First-principles data

When the initial uptake of HfCl4 after the inhibitor (dimethylamino)trimethylsilane (100 Pa; a layer with a one-molecule gap in each cell wherever it stays) on TiN(111), with a full layer of NH in the places of the next N versus amorphous SiO2 with 4.1 OH per nm² (precursor at 10 Pa) is calculated with transition-state theory on r2SCAN+rVV10 (no better than guessing on published processes) (remark: this method missed its lab check on sticking probabilities; first steps on ideal surfaces, not a film's selectivity; one patch of a glass that a learned potential made; the slab has a lower form; this approach missed its lab check on selectivity; uptake on SiO2 may be too high), the log10 of the uptake rate on NH-covered TiN over that on SiO2 (150 °C) is 1.5 and the log10 of the uptake rate on NH-covered TiN over that on SiO2 (250 °C) is 2.